Compound & Space group & Case & Theory & Remark & Result \\
\hline
C & Fd-3m & Fe on C's site, charge -1, spin 1/2, about C3v symmetry, nucleus: C with 4 C at 1.52 to 1.55 Å, 3.84 Å from the atom with the most spin, mean of 3 alike & PBEsol on HSE06 geometries & - & isotropic ¹³C hyperfine coupling constant 27.0 MHz; ¹³C anisotropic hyperfine parameter b (A∥ = a + 2b) 2.09 MHz; spin density integrated over the atom's Voronoi cell 0.019 electrons \\
4H-SiC & - & palladium replacing silicon, 4H polytype, charge +1, spin 1/2, on the hexagonal site of Si, about C3v symmetry, nucleus: C with 3 Si at 1.88 to 1.90 Å and 1 Pd at 2.02 Å, 3.38 Å from the atom with the most spin, mean of 3 alike & r2SCAN on HSE06 geometries & in a test radical the isotropic part was over 25% off the all-electron value & isotropic ¹³C hyperfine coupling constant 6.76 MHz; ¹³C anisotropic hyperfine parameter b (A∥ = a + 2b) 5.63 MHz \\